Calculated properties

crystal & space group & case & method & remark & computed electronic band gap [eV] & measured \\
\hline
Cs2MnBr4 & I4/mmm, tetragonal & - & HSE06 hybrid DFT & not the ground state & 3.72 & - \\
Ir3Fe3Cu2 & Cmmm, orthorhombic & -1.2% biaxial strain in the (001) plane & HSE06 hybrid DFT & - & 0.00 & - \\
In2HfCl6 & P-3m1, trigonal & - & HSE06 hybrid DFT & - & 3.85 & - \\
GdLuO3 & P63/mmc, hexagonal & on the lattice of GdScO3 & HSE06 hybrid DFT & - & 4.72 & - \\
Mo2TiSi2C5 & P3m1, trigonal & - & HSE06 hybrid DFT & - & 0.00 & - \\
ordered Sn0.5Ge0.5Bi2Te4 & Cm, monoclinic & +3% uniaxial strain along [010] & HSE06@PBE & doubtful: the k-points may have missed a band edge, or a crossing of bands & 0.29 & - \\
RaAgSF & P4/nmm, tetragonal & - & r2SCAN meta-GGA & - & 1.68 & - \\
Co2CrGaO6 & R3 & -0.8% biaxial strain in the (0001) plane & HSE06 hybrid DFT & - & 2.81 & - \\
RbCdInI4Br2 & C2 & - & DD-RSH-CAM & - & 4.04 & - \\
CO2 & Pnma, orthorhombic & at 2 GPa & DD-RSH-CAM & - & 12.09 & - \\
Ti2GaN & R-3m, rhombohedral & - & HSE06 hybrid DFT & - & 0.00 & - \\
Na2CdSiSeS3 & Cmc21, orthorhombic & - & SOGGA11-X & - & 5.13 & - \\
ordered Cd0.125Zn0.875 & Fm-3m, cubic & - & HSE06 hybrid DFT & - & 0.00 & - \\
ordered Cs0.5K0.5Te0.5Se0.5 & P3m1, trigonal & +2.4% uniaxial strain along [11-20], other dimensions held & HSE06 hybrid DFT & - & 1.55 & - \\
CsPdO6Br & P312, trigonal & +2.25% biaxial strain in the (11-20) plane & GGA-PBEsol & - & 1.27 & - \\
Rh2CoPb & I4/mmm, tetragonal & - & PBEsol+SOC & - & 0.00 & - \\
Ga4Al4Te3SeS4 & P3m1 & -4.5% uniaxial strain along [11-20], other dimensions held & PBEsol0 & - & 1.63 & - \\
Sc2PtCu2 & I4/mmm, tetragonal & - & vdW-DF3-opt2 & - & 0.00 & - \\
ordered Cd0.5Hg0.5SiP2 & I-4, tetragonal & - & HISS & - & 2.27 & - \\
In2Sb2Al3As7 & R3m, rhombohedral & - & GGA-PBEsol & - & 0.00 & - \\
hcp Ar & P63/mmc & - & OFR2 & - & 8.63 & Ar (fcc, Fm-3m): band gap = 14.2 eV \\
Cu2CaSiSSe3 & Cm, monoclinic & - & DFT-LDA & - & 1.03 & - \\
CuMoO4 & C2/c, monoclinic & - & HISS & - & 3.41 & - \\
Mo4Ru3Ni3 & P3m1 & - & GGA-PBEsol & - & 0.00 & - \\
C2H10N2Te5 & P21212, orthorhombic & - & HSE06+D3(BJ) & - & 0.00 & - \\
C12H4Br4O2 & P21/c, monoclinic & at 2 GPa & r²SCAN0 & - & 2.09 & - \\
ordered AlTeCl0.5Br0.5 & Cm, monoclinic & - & vdW-DF-cx & - & 2.42 & - \\
NbRh5 & Cmmm, orthorhombic & - & r²SCAN-L & - & 0.00 & - \\
LaPt5 & R3m, rhombohedral & - & MGGAC & - & 0.00 & LaPt5 (CaCu5 type, P6/mmm): band gap = 0 eV (a metal, no gap) \\
HfPtVS6 & P312, trigonal & on the lattice of HfZrVS6 & r²SCAN+D3(BJ) & - & 0.00 & - \\
WCo3 & P-6m2 & - & HSE12s & - & 0.00 & - \\
ordered Sc0.4In0.4Ga0.2N & R3m, rhombohedral & - & DD-r²SCANH & - & 2.11 & - \\